Computed values

Calculations on Sc2Zn3 [Cmcm] with r2SCAN yield a mean Bader effective charge QB of Sc of 1.44 e and a mean Bader effective charge QB of Zn of -0.96 e. With r2SCAN+rVV10, we obtain for C24H12Br2O6 [P-1] a mean Bader effective charge QB of C of 0.23 e, a mean Bader effective charge QB of H of 0.13 e, a mean Bader effective charge QB of O of -1.16 e and a mean Bader effective charge QB of Br of -0.05 e. Calculations on the cesium mercury aluminum fluoride CsHgAlF6 [Imma] with r2SCAN yield a mean Bader effective charge QB of Cs of 0.95 e, a mean Bader effective charge QB of Hg of 1.36 e, a mean Bader effective charge QB of Al of 2.64 e and a mean Bader effective charge QB of F of -0.82 e. Calculations on the yttrium manganese carbide Y2Mn17C3 [R3] with r2SCAN yield a mean Bader effective charge QB of Y of 1.76 e, a mean Bader effective charge QB of Mn of 0.09 e and a mean Bader effective charge QB of C of -1.66 e.